formula, system, method, remark, result
[Fe(H2O)6]³⁺(aq) + C7H4O3²⁻(aq) ⇌ [Fe(C7H4O3)(H2O)4]⁺(aq) + 2 H2O, "ligand, in any protonation state: salicylate", ωB97M-V/C-PCM//B3LYP-D4 with no outer waters, the same calculation in ωB97M-V/SMD missed its lab check, log10 of the association constant at 25 °C 53.6
reaction [VO(H2O)5]²⁺ + C5H7O2⁻ ⇌ [VO(C5H7O2)(H2O)3]⁺ + 2 H2O in aqueous solution, "ligand, in any protonation state: acetylacetonate", ωB97M-V/SMD//B3LYP-D4 with no outer waters, this method missed its lab check; the method's mean absolute error on like measurements is 9.3 log units, log10 of the association constant at 25 °C 23.1; standard Gibbs free energy of reaction at 25 °C -131.9 kJ/mol
the aqueous equilibrium [Ru(CH2N5)(H2O)5]⁺ + CH2N5⁻ ⇌ [Ru(CH2N5)2(H2O)4] + H2O, "ligand, in any protonation state: 5-aminotetrazolate", r2SCAN-D4/SMD//B3LYP-D4 with 12 explicit outer waters, the same calculation in ωB97M-V/SMD missed its lab check; the method's mean absolute error on like measurements is 2.9 log units, log10 of the association constant at 25 °C 9.9
complexation equilibrium [Mn(C6H4O2)(H2O)4](aq) + C6H4O2²⁻(aq) ⇌ [Mn(C6H4O2)2(H2O)]²⁻(aq) + 3 H2O, "ligand, in any protonation state: catecholate", PBE0-D3(BJ)/SMD//B3LYP-D4 with no outer waters, the same calculation in ωB97M-V/SMD missed its lab check; the method's mean absolute error on like measurements is 10.0 log units, log10 of the association constant at 25 °C 16.8
the aqueous equilibrium [Ir(H2O)6]³⁺ + C2H4NO2⁻ ⇌ [Ir(C2H4NO2)(H2O)4]²⁺ + 2 H2O, "ligand, in any protonation state: glycinate", DLPNO-CCSD(T)/CBS//B3LYP-D4 plus ωB97M-V/SMD solvation with no outer waters, the same calculation in ωB97M-V/SMD missed its lab check; the method's mean absolute error on like measurements is 9.5 log units, log10 of the association constant at 25 °C 34.4
reaction [Zn(C6H5N3)(H2O)5]²⁺ + C6H5N3 ⇌ [Zn(C6H5N3)2(H2O)4]²⁺ + H2O in aqueous solution, "ligand, in any protonation state: benzotriazole", LC-ωPBE-D3(BJ)/SMD//B3LYP-D4 with no outer waters, the same calculation in ωB97M-V/SMD missed its lab check; the method's mean absolute error on like measurements is 10.4 log units, log10 of the association constant at 25 °C 2.2
aqueous equilibrium [Ce(H2PO4)2(H2O)6]⁺ + H2PO4⁻ ⇌ [Ce(H2PO4)3(H2O)6], "ligand, in any protonation state: phosphate", ωB97M-V/C-PCM//B3LYP-D4 with no outer waters, the same calculation in ωB97M-V/SMD missed its lab check, log10 of the association constant at 25 °C 7.3
the aqueous equilibrium [Y(H2O)8]³⁺ + Br⁻ ⇌ [YBr(H2O)7]²⁺ + H2O, -, ωB97M-V/C-PCM//B3LYP-D4 with no outer waters, the same calculation in ωB97M-V/SMD missed its lab check, log10 of the association constant at 25 °C 3.4
the aqueous equilibrium [Ru(C2H7NO)(H2O)4]²⁺ + C2H7NO ⇌ [Ru(C2H7NO)2(H2O)2]²⁺ + 2 H2O, "ligand, in any protonation state: ethanolamine", DLPNO-CCSD(T)/CBS//B3LYP-D4 plus ωB97M-V/SMD solvation with no outer waters, the same calculation in ωB97M-V/SMD missed its lab check; the method's mean absolute error on like measurements is 9.5 log units, log10 of the association constant at 25 °C 12.7
C2H8N2 binding to [Bi(C2H8N2)(H2O)5]³⁺ in water (giving [Bi(C2H8N2)2(H2O)4]³⁺ + H2O), "ligand, in any protonation state: ethylenediamine", ωB97M-V/C-PCM//B3LYP-D4 with no outer waters, the same calculation in ωB97M-V/SMD missed its lab check, log10 of the association constant at 25 °C 16.4
[Sn(C2H4NO2)(H2O)2]⁺(aq) + C2H4NO2⁻(aq) ⇌ [Sn(C2H4NO2)2](aq) + 2 H2O, "ligand, in any protonation state: glycinate", ωB97M-V/SMD//B3LYP-D4 with no outer waters, this method missed its lab check; the method's mean absolute error on like measurements is 9.3 log units, log10 of the association constant at 25 °C 14.0; standard Gibbs free energy of reaction at 25 °C -79.8 kJ/mol
[Fe(C2H4NO2)2(H2O)2]⁺(aq) + C2H4NO2⁻(aq) ⇌ [Fe(C2H4NO2)3](aq) + 2 H2O, "ligand, in any protonation state: glycinate", r2SCAN-D4/SMD//B3LYP-D4 with 12 explicit outer waters, the same calculation in ωB97M-V/SMD missed its lab check; the method's mean absolute error on like measurements is 2.9 log units, log10 of the association constant at 25 °C 4.4
aqueous complexation reaction [Ce(H2O)8]³⁺ + C9H6NO⁻ = [Ce(C9H6NO)(H2O)6]²⁺ + 2 H2O, "ligand, in any protonation state: 8-hydroxyquinolinate", ωB97M-V/C-PCM//B3LYP-D4 with no outer waters, the same calculation in ωB97M-V/SMD missed its lab check, log10 of the association constant at 25 °C 22.4
[CeF2(H2O)6]⁺(aq) + F⁻(aq) ⇌ [CeF3(H2O)4](aq) + 2 H2O, -, PBE0-D3(BJ)/SMD//B3LYP-D4 with no outer waters, the same calculation in ωB97M-V/SMD missed its lab check; the method's mean absolute error on like measurements is 10.0 log units, log10 of the association constant at 25 °C 13.8
the aqueous equilibrium [Co(H2O)6]²⁺ + C8H4O4²⁻ ⇌ [Co(C8H4O4)(H2O)5] + H2O, "ligand, in any protonation state: phthalate", ωB97M-V/SMD//B3LYP-D4 with 12 explicit outer waters, this method missed its lab check; the method's mean absolute error on like measurements is 2.5 log units, log10 of the association constant at 25 °C 3.1; standard Gibbs free energy of reaction at 25 °C -17.6 kJ/mol
the aqueous equilibrium [Sc(C6H4O2)(H2O)4]⁺ + C6H4O2²⁻ ⇌ [Sc(C6H4O2)2(H2O)2]⁻ + 2 H2O, "ligand, in any protonation state: catecholate", PBE0-D3(BJ)/SMD//B3LYP-D4 with 12 explicit outer waters, the same calculation in ωB97M-V/SMD missed its lab check; the method's mean absolute error on like measurements is 3.3 log units, log10 of the association constant at 25 °C 14.8